Simulation summary

- Sc2NbSbO8 [Cm]: DFT-PBEsol average volume per atom 13.6 Å³ per atom
- Cs3BrI2 [C2/m]: SevenNet-l3i5+D3(BJ) (machine-learned potential) average volume per atom 45.0 Å³ per atom